Within PBEsol at r²SCAN's lattice, a boron interstitial defect in 4H-SiC (4H polytype, charge +3, C3v symmetry) is found to have a ⟨d(B–C)⟩ over 4 C neighbors of the defect B of 1.743 Å.